r2SCAN predicts that Li2InBS4 (space group I-4, no. 82) (remark: doubtful) has a hole conductivity effective mass (directional harmonic mean) of 0.730 m_e.
r2SCAN predicts that the rubidium yttrium chloride Rb3YCl6 (space group R-3, no. 148) (remark: doubtful) has a hole conductivity effective mass (directional harmonic mean) of 4.907 m_e.
vdW-DF2 gives the rubidium radium oxide Rb2Ra2O3 (space group C2/m, no. 12) (remark: doubtful) a hole conductivity effective mass (directional harmonic mean) of 2.408 m_e.
PBEsol predicts that LaYV2O8 (space group I-4m2) (remark: doubtful) has a hole conductivity effective mass (directional harmonic mean) of 1.515 m_e.
r²SCAN+D3(BJ) gives InGaAt6 (space group C2) a hole conductivity effective mass (directional harmonic mean) of 0.921 m_e, a highest phonon frequency at q = 0 for the cell used in the calculation of 158.2 1/cm and an excess enthalpy over a mechanical mixture of C2/m InAt3 and C2/m GaAt3 of 4.496 meV/atom.
LDA gives the yttrium indium nitride YInN2 (space group Pmn2_1, no. 31) (remark: doubtful) a hole conductivity effective mass (directional harmonic mean) of 1.191 m_e.
TASK gives ordered In0.4Al0.6As0.8P0.2 (space group R3m, no. 160) a hole conductivity effective mass (directional harmonic mean) of 0.262 m_e.
r²SCAN+D3(BJ)-ATM gives ordered Sr0.5Ca0.5In2O4 (space group F-43m, no. 216) (remark: doubtful) a hole conductivity effective mass (directional harmonic mean) of 2.048 m_e.